- theta-aluminum oxide, F–F defect pair (F(O)–F(O)), charge -1, spin 1/2, on the O site with 3 Al at a mean 1.83 Å and the O site with 3 Al at a mean 1.79 Å, about C1 symmetry, nucleus: Al with 3 O at 1.79 to 1.85 Å and 1 Al at 2.46 Å, 2.46 Å from the atom with the most spin: DD-PBE0 on HSE06 geometries (remark: the isotropic part lacks core polarization) ²⁷Al isotropic hyperfine coupling constant 266 MHz, b(²⁷Al) = (A_∥ − A_iso)/2 20.8 MHz
- wurtzite aluminum nitride, Os-on-Al substitution (Os(Al)), charge -2, spin 3/2, about C3v symmetry, nucleus: Al with 4 N at 1.83 to 1.91 Å, 3.36 Å from the atom with the most spin, mean of 3 alike: HSE06 (remark: the isotropic part lacks core polarization) ²⁷Al isotropic hyperfine coupling constant 5.15 MHz, b(²⁷Al) = (A_∥ − A_iso)/2 0.47 MHz